cubic AlSb, Al-site As
functional: HSE
shortest As–Sb bond length, q = +2: 2.71 Å
displacement of As from the lattice site in charge state +2: 0.05 Å